With DFT-LDA, we obtain for As1 Ga1 In1 Sb1 [Pmm2, No. 25] (biaxially strained by +0.75% in the (010) plane) an E(ε) − E(0) of 1.112 meV atom⁻¹ and an average in-plane normal stress (+ tensile, − compressive) of 0.844 GPa.